DFT results

rutile germanium dioxide, lithium on the germanium site, using elemental reference phases for the atomic chemical potentials / HSE06 (remark: not checked against measurements) / formation energy at the VBM for charge state +1 6.44 eV / formation energy at the VBM for charge state 0 6.88 eV / formation energy at the VBM for charge state -2 8.81 eV / formation energy at the VBM for charge state -3 10.24 eV
ordered AlSb0.5As0.5 in P-4m2, tetragonal, silicon on the antimony site, ordered phase of the alloy, optimal growth conditions for incorporation, chemical potentials of 0 eV (Si) and -0.48 eV (Sb) relative to their elemental references / r²SCAN+rVV10 with HSE06 band edges (remark: not checked against measurements) / formation energy at the VBM for charge state 0 1.16 eV / formation energy at the VBM for charge state -1 1.26 eV / energy of defect formation with the Fermi level at the gap centre 0.60 eV
monoclinic hafnium oxide in P2_1/c, monoclinic, phosphorus on the oxygen site, Wyckoff 4e, first shell of 3 Hf + 1 O, mean neighbour distance 2.19 Å, at the chemical-potential limit most favourable to the defect (P: -0.16 eV, O: -4.35 eV, zero = pure element) / r²SCAN with HSE06 band edges (remark: not checked against measurements) / formation energy at the VBM for charge state -3 18.94 eV
monoclinic ZrO2 in P21/c, Rh on Zr's site, with the pure elements as reservoirs / HSE06 (remark: an unsure finite-size correction; a hybrid suits this metal reservoir poorly; not checked against measurements) / formation energy at the VBM for charge state -5 30.23 eV
rhombohedral bismuth selenide, platinum on the bismuth site, under the most favourable growth conditions for the dopant, Δμ_Pt = -0.33 eV and Δμ_Bi = -0.34 eV relative to the elemental phases / r²SCAN+rVV10 with HSE06 band edges (remark: not checked against measurements) / formation energy at the VBM for charge state +3 1.14 eV / formation energy at the VBM for charge state +1 0.73 eV / formation energy at the VBM for charge state 0 1.52 eV / formation energy at the VBM for charge state -1 2.19 eV / energy of defect formation with the Fermi level at the gap centre 1.14 eV
ordered AlSb0.125As0.875 in F-43m, cubic, sulfur on the arsenic site, ordered alloy, 24g site, 4 Al nearest neighbours at a mean 2.47 Å, under the growth conditions most favourable to the defect, Δμ_S = -2.07 eV, Δμ_As = -1.25 eV / r²SCAN with HSE06 band edges (remark: not checked against measurements) / formation energy at the VBM for charge state +1 -0.52 eV / formation energy at the VBM for charge state -1 3.04 eV / energy of defect formation with the Fermi level at the gap centre 0.31 eV
InAlP2 in P-4m2, Au on In's site, in the growth that favours it most, with chemical potentials relative to the elements of -0.06 eV for Au and -0.5 eV for In / r²SCAN with HSE06 band edges (remark: not checked against measurements) / formation energy at the VBM for charge state +1 1.57 eV / formation energy at the VBM for charge state 0 1.92 eV / formation energy at the VBM for charge state -1 2.65 eV / formation energy at the VBM for charge state -2 3.99 eV / energy of defect formation with the Fermi level at the gap centre 1.52 eV
ordered Ga0.75Al0.25P in P-43m, cubic, sodium on the aluminum site, ordered phase of the alloy, optimal growth conditions for incorporation, chemical potentials of -0.71 eV (Na) and -1.18 eV (Al) relative to their elemental references / r²SCAN with HSE06 band edges (remark: not checked against measurements) / formation energy at the VBM for charge state +3 3.82 eV / formation energy at the VBM for charge state 0 3.39 eV / formation energy at the VBM for charge state -2 4.84 eV / energy of defect formation with the Fermi level at the gap centre 2.56 eV